Within r2SCAN+rVV10, the reaction N-Ta(NtBu)(NEt2)2* + N2H4 → N-Ta(NtBu)(NEt2)(NHNH2)* + HNEt2 (co-reactant's ligand exchange; following N-H* + Ta(NtBu)(NEt2)3 → N-Ta(NtBu)(NEt2)2* + HNEt2; the grafted Ta is bonded to one NH of the surface) on β-Si3N4(0001) with 6.0 NH2 and 6.0 NH per nm² (1.50 nm² cell) is found to have a zero-point correction to the activation barrier (from the adsorbed state) of -0.09 eV, a zero-point correction to the transition-state energy (relative to the separated reactants) of -0.04 eV, a zero-point correction to the adsorption energy before reaction of 0.05 eV and a zero-point correction to the reaction energy (from the separated reactants to the separated products) of 0.04 eV.
Within r2SCAN on HSE06 geometries, hafnium replacing aluminum next to magnesium replacing aluminum in alpha-Al2O3 (charge +1, spin 1/2, about C1 symmetry, nucleus: O with 4 Al at 1.89 to 2.07 Å, 2.37 Å from the atom with the most spin) is found to have a quadrupole coupling eQVzz/h of ¹⁷O of -3.26 MHz and a net spin on the atom (in its Voronoi cell) of 0.289 electrons.
CH3CH(CH3)NCHCNC(CH3)CH3 adsorbed on Co/Si-terminated CoSi2(110) was studied in r2SCAN+rVV10//rev-vdW-DF2 (remark: the same calculation in rev-vdW-DF2 missed its lab check), where its formation energy (against CH4(g), NH3(g) and H2(g)) equals 7.12 eV.
A vacancy of O in α-SnO (space group P4/nmm) (net spin 1 μB at charge +1 and 0 μB at charge 0) was studied in r²SCAN (remark: one charge is never the lowest (negative U); the carrier changes its orbital on the way; from an extrapolated curve; such barriers missed their lab check, and real ones can be far lower), where its Marcus capture barrier (electron capture at charge +1) equals 0.00 eV, its classical capture barrier from the configuration-coordinate curves (hole capture at charge 0) equals 0.10 eV and its Marcus capture barrier (hole capture at charge 0) equals 0.10 eV.
Si2H6* → SiH3SiH2* + H* on Rh(111) with 2.5 Me-amd per nm² (1.57 nm² cell, Me-amd: N,N'-dimethylacetamidinate) was studied in optB88-vdW//rev-vdW-DF2 (remark: the same calculation in rev-vdW-DF2 missed its lab check on clean surfaces' barriers; the saddle has no imaginary mode on a rigid slab; the saddle is mainly another motion than the bond's breaking; further bonds break past the saddle), where its energy of the transition state relative to the gas-phase reactant equals -0.18 eV.
Within ωB97M-V//ωB97X-D3(BJ), the bimolecular gas-phase exchange WBr5 + BCl3 → WBr4Cl + BBrCl2 (remark: not checked against measurements; strong spin-orbit coupling is left out) is found to have a reaction enthalpy at 298 K of 11.0 kJ/mol, a Gibbs energy of reaction at 100 °C and 1 bar of 6.6 kJ/mol, a Gibbs energy of reaction at 200 °C and 1 bar of 5.2 kJ/mol, a Gibbs energy of reaction at 300 °C and 1 bar of 3.8 kJ/mol and a Gibbs energy of reaction at 400 °C and 1 bar of 2.3 kJ/mol.
Within r2SCAN on HSE06 geometries, osmium replacing aluminum in wurtzite AlN (space group P63mc) (charge -2, spin 3/2, about C3v symmetry, nucleus: N with 3 Al at 1.82 Å and 1 Os at 2.10 Å, 2.1 Å from the atom with the most spin) is found to have a quadrupole coupling eQVzz/h of ¹⁴N of 1.80 MHz and a net spin on the atom (in its Voronoi cell) of 0.102 electrons.
Hf0.5Zr0.5O2 in the centrosymmetric orthorhombic Pbcn structure with aluminum substituting for 6.25% of the cations and hydrogen for 3.12% of the anions (fully relaxed, single Hf15Zr15Al2O62H2 SQS) was studied in r2SCAN+rVV10, where its effective coordination number of O equals 2.9, its mean bond length of O equals 2.068 Å, its effective coordination number of H equals 2.9 and its mean bond length of H equals 2.206 Å.
Within r²SCAN, an O atom (bonded to 2 Ga and 1 Zn; 3.69 Å from the defect) at interstitial H (charge -1; as H on metal; nearest metals Zn at 1.6 Å, Ga at 1.8 Å, Ga at 2.4 Å, Ga at 2.8 Å and Ga at 2.9 Å) in a-In–Ga–Zn–O with cation ratio In:Ga:Zn = 1:4:1 (remark: such values missed their lab check; a learned potential made the glass; usually not the lowest form at this charge; includes a lasting rearrangement of the glass) is found to have a quadrupole coupling C_Q of ¹⁷O of 4.97 MHz and a field-gradient asymmetry η of 0.37.
the reaction Al(CH3)2ClI* → Al(CH3)2Cl* + I* on Al/Cu-terminated θ-CuAl2(101) was studied in RPBE//rev-vdW-DF2, where its activation barrier from the adsorbed reactant equals 0.26 eV.
An O atom (bonded to 3 Zn; 3.56 Å from the defect) at interstitial H (charge +1; as a hydroxyl; nearest metals Zn at 2.2 Å, Zn at 2.4 Å, Zn at 2.4 Å, Zn at 2.5 Å and Zn at 3.2 Å) in amorphous In-Ga-Zn oxide (In:Ga:Zn = 2:1:3) was studied in LAK on r2SCAN geometries (remark: such values missed their lab check; a learned potential made the glass; includes a lasting rearrangement of the glass), where its quadrupole coupling C_Q of ¹⁷O equals 4.39 MHz.
Vacancy-assisted chromium migration in IrAl (space group Pm-3m) (replacing aluminum, with an aluminum-site vacancy as its partner) was studied in RPBE on r2SCAN geometries (remark: the same calculation in r2SCAN missed its lab check), where its activation energy of diffusion at a fixed vacancy concentration equals 3.20 eV.